Formula & Space group & System & Theory & Remark & Result & experiment \\
\hline
Hg2Te3Zn & Cc, no. 9 & - & PBEsol & - & enthalpy of formation -0.2 eV atom⁻¹ & - \\
GaLa5Te8 & I-4, no. 82 & yttrium on the lanthanum site (YLa) (site 2 of 2), on 1 of 10 sublattice sites & MACE-MPA-0 (machine-learned potential) & - & substitution energy E_sub 0.7 eV & - \\
HfNiPt2 & P4/mmm, no. 123 & - & vdW-DF3-opt2 & - & near-Fermi-level density of states (DOS, window half-width ≈ 0.4 eV) 0.296 states/eV per atom & - \\
Sb2AsS2 & C2/m & In substituting for Sb (3-fold site), 1 in 12 & r2SCAN+rVV10 & doubtful: it includes the strain energy of another functional's geometry & substitution energy E_sub 0.2 eV & - \\
calcia(11-20) surface & P63/mmc, no. 194 & 9.9 Å slab & r2SCAN & - & theoretical smallest valence-to-conduction band gap at the same k-point 2.950 eV & bulk CaO (phase not stated): smallest direct gap = 6.93 eV (85 K, from exciton states) \\
Al3Ga3N7Sc & Cm, no. 8 & - & MS0 & doubtful: it includes the strain energy of another functional's geometry & enthalpy of formation -1.1 eV atom⁻¹ & - \\
ordered Sn0.375Ge0.4375Si0.1875 & Pm, no. 6 & neutral tin-on-germanium antisite (SnGe) (site 2 of 7), simulation box of 32 atoms & r2SCAN & - & average outward movement of the atoms coordinating the defect site 0.108 Å; maximum displacement of a host atom from its unrelaxed position 0.139 Å & - \\
Cr12PdRh3 & Fm-3, no. 202 & - & r2SCAN & - & enthalpy of formation 0.3 eV atom⁻¹ & - \\
AgLa2Rh4Sn3 & C222, no. 21 & arsenic on the tin site (AsSn) (8-fold site), on 1 of 9 sublattice sites & PBEsol & - & near-Fermi-level density of states (DOS, window half-width ≈ 0.4 eV) 0.601 states/eV per atom & - \\
Sc2Te3 & R-3 & - & PBEsol & without LO-TO splitting & ω_max(Γ) 277 cm-1 & - \\
NNi2Si2Sr & I4/mmm, no. 139 & - & PBEsol+DMFT & - & maximum dynamically screened moment of a d shell in the paramagnetic state 0.057 μB; highest instantaneous on-site magnetic moment of the d electrons 0.974 μB & - \\
PdTi(110) surface & P4/mmm, no. 123 & 9.9 Å slab & r2SCAN & - & mean NN distance 2.737 Å; film thickness (nucleus to nucleus) 8.023 Å; shortest interatomic distance 2.696 Å & - \\
dilithium oxide(101) surface & P42/mnm, no. 136 & 12.4 Å slab & HISS & doubtful: it includes the strain energy of another functional's geometry & surface energy per unit area 0.9 J/m^2 & - \\
MnCl4 & P2/c & - & r2SCAN+rVV10 & - & lattice constant a 5.951 Å; b lattice parameter 6.909 Å; cell parameter along the c axis 5.821 Å & - \\
Sr2AsCl & R-3m & - & r2SCAN+D3(BJ)+SOC & doubtful: it includes the strain energy of another functional's geometry & enthalpy of formation -2.0 eV atom⁻¹ & - \\
AuGa5Ti6(001) surface & Immm, no. 71 & 17.7 Å slab & r2SCAN+SOC & - & work function φ 4.2 eV & - \\